* fluorinated wurtzite ZnO(10-10), with 11.9 F per nm², Al atom (in C2H6Al; bonded to 2 C, and to F and O of the surface) of reacted AlMe2Cl (split into C2H6Al (on F, O and Zn) and Cl (on Zn)), coverage 0.75 per nm²: r2SCAN+rVV10 (remark: the surface is metastable, as it has a lower form; other products may be lower) min. Al-C bond distance 1.93 Å, max. Al-C bond distance 2.09 Å, d(Al–F_surf) 1.73 Å, d(Al–O_surf) 1.81 Å, vertical position with respect to the top non-H surface atom prior to adsorption 0.0 Å